With GGA-PBEsol, we obtain for ZrAu$_{4}$ (I4/m, No. 87) a volume of 17.5 Å³ per atom.

Calculations on FeCoMn (Pnma, No. 62) (uniaxially strained by +2% along [010]) with HSE12s yield a volume of 10.4 Å³ per atom.

Calculations on LuNb$_{2}$Al$_{4}$ (I4/mmm, No. 139) with MACE-MPA-0 (machine-learned potential) yield a volume of 18.2 Å³ per atom.

Calculations on Li$_{4}$UO$_{5}$ (I4/m, No. 87) with GGA-PBEsol yield a static permittivity of 16.1.

Calculations on TaNbCo6 (Pmm2) with r²SCAN yield an energy of formation of -0.05 eV per atom.

Calculations on MnAu$_{5}$ (Pmmn, No. 59) with SevenNet-0 (machine-learned potential) yield a lowest optical phonon at the zone centre (negative if imaginary) of 32.04 cm⁻¹.

With r²SCAN, we obtain for Y$_{3}$Cu$_{2}$In$_{3}$ (P$\bar{6}$2m, No. 189) a density of states within about 0.2 eV of the Fermi level of 0.534 states/eV per atom.

With r²SCAN, we obtain for SrZrO3 (Pnma) (-1.2% uniaxial strain along [100]) an energy relative to the unstrained cell of 1.356 meV/atom and a uniaxial stress, positive in tension of -2.603 GPa.

Calculations on MnC₁₈N₅H₁₆O₄ (P1̄) (+3% [001] uniaxial strain) with rVV10 (remark: without LO-TO splitting) yield a top optical phonon of 3118 cm⁻¹.

With SevenNet-l3i5+D3(BJ) (machine-learned potential), we obtain for Hf$_{3}$GeO$_{8}$ (I$\bar{4}$2m, No. 121) a shear modulus (Hill average) of 34.53 GPa, a Young's modulus (Hill average) of 98.37 GPa, an elastic constant C11 of 342.7 GPa, an elastic constant C12 of 232.2 GPa, an elastic constant C13 of 127.0 GPa and an elastic constant C33 of 320.1 GPa.

With GGA-PBEsol, we obtain for YMn2C2 (I4/mmm) an energy of formation of -0.31 eV per atom.

Calculations on AgIn$_{2}$F$_{7}$ (R$\bar{3}$m, No. 166) (-2.25% axial strain along [0001] at fixed cross-section) with HSE06 yield a computed smallest direct gap of 2.695 eV, an energy relative to the unstrained cell of 3.658 meV/atom and a uniaxial stress, positive in tension of -3.241 GPa.

Calculations on Y$_{5}$CSe$_{4}$ (I4/m, No. 87) with TASK yield a density of states within about 0.2 eV of the Fermi level of 0.417 states/eV per atom.

With LDA, we obtain for Mo$_{2}$SnSe$_{6}$ (Cm, No. 8) (-2.4% equibiaxial strain in (001)) a density of states within about 0.2 eV of the Fermi level of 0.325 states/eV per atom.

With r²SCAN, we obtain for M'-LuTaO4 (P2/c) (+2% biaxial strain in the (100) plane, other dimensions held) a computed smallest direct gap of 4.855 eV.

With LDA, we obtain for Pb$_{2}$Hg$_{2}$S$_{3}$Te (Pmmm, No. 47) (cell parameters taken from Cd$_{2}$Hg$_{2}$S$_{3}$Te) a computed band gap of 0.00 eV.